Computed values

With RPA on r²SCAN's orbitals, we obtain for amorphous Nb2O5 with one added Al atom (charge q = +3, average of all cells) (remark: not checked against measurements; a learned potential made the glass; from 1 of 2 cells) a ΔEm relative to r2SCAN for migration 10 Å from the lowest site of 0.05 eV.